First-principles data

DFT-r2SCAN predicts that Fe3Ir2Ni5 (P3m1) (+3% uniaxial strain along [0001], other dimensions held) has a net moment of 1.30 μB per atom.
DFT-PBEsol gives La₂NiSnO₆ (P4/mmm) (at 6 GPa) a net moment of 0.05 μB per atom.
LDA (VWN) gives FeCoIn (I4mm) a net moment of 1.27 μB per atom.
LDA+U predicts that RbCrSe₂O₈ (P-3) has a net moment of 0.25 μB per atom.
As measured, VCoSb (C1_b half-Heusler, F-43m) has a saturation moment per atom of 0.06 μB. DFT-HSE06 gives VCoSb (F-43m) (spins up-up-down-down) a net moment of 0.00 μB per atom.
DFT-HSE06 gives Fe₅Al₃ (Im-3m) a net moment of 1.61 μB per atom.
DFT-PBEsol gives Y2Co6Al3B (P-6m2) (-1% uniaxial strain along [0001]) (remark: doubtful) a net moment of 0.00 μB per atom.
DFT-HSE06 predicts that SrFeAlSe4 (P4/nbm) (at 2 GPa) has a net moment of 0.71 μB per atom.